Simulation summary

At the HSE06@PBE level, a free-standing 2D crystal of indium monoselenide shows an electron affinity (EA) of 4.02 eV.
According to DFT (LDA), a sheet of GeSb2Se4 (-1% uniaxial strain in its plane, at right angles to a shortest lattice vector) (remark: doubtful) has an electron affinity (EA) of 4.74 eV.
According to DFT (PBE), a sheet of InGaS2 (+1.5% uniaxial strain in its plane, at right angles to a shortest lattice vector) (remark: doubtful) has an electron affinity (EA) of 4.22 eV.
At the HSE06@PBE level, a free-standing 2D crystal of AgInI2 (uniaxial strain of +1.6% parallel to the shortest primitive vector) shows an electron affinity (EA) of 3.20 eV.
According to HSE06@PBE, a free-standing 2D crystal of GeBrI (remark: doubtful) has an electron affinity (EA) of 3.67 eV.
According to MS2, a sheet of SnGeS4 has an electron affinity (EA) of 5.53 eV.
At the DFT (PBE) level, a free-standing 2D crystal of CaH2O2 (+1.5% in-plane biaxial strain) shows an electron affinity (EA) of 1.24 eV.
At the DFT (PBE) level, a free-standing 2D crystal of diphosphorus triselenide (uniaxially strained in-plane by +2%, normal to a shortest lattice vector) shows an electron affinity (EA) of 3.62 eV.
At the DFT (r2SCAN) level, a free-standing 2D crystal of BiSbSe3 (+2.4% in-plane biaxial strain) (remark: doubtful) shows an electron affinity (EA) of 5.38 eV.
According to PBE+SOC, a free-standing 2D crystal of SbNbC2 (remark: doubtful) has an electron affinity (EA) of 5.07 eV.
At the DFT (LDA) level, a free-standing 2D crystal of GeBiSbTe4 (remark: doubtful) shows an electron affinity (EA) of 4.98 eV.
According to DFT (PBEsol), a free-standing 2D crystal of ZnSnBr6 (in the unit cell of ZnGeBr6) has an electron affinity (EA) of 4.91 eV.